Calculated properties

r²SCAN with semicore states predicts that an O atom (bonded to 2 In, 1 Ga and 1 Zn at 1.85 to 2.27 Å) in a-InGaZnO4 (cooling rate 270 K/ps) (defect-free, quenched sample 3) (remark: such values missed their lab check; a learned potential made the glass) has a quadrupole coupling C_Q of ¹⁷O of -2.15 MHz.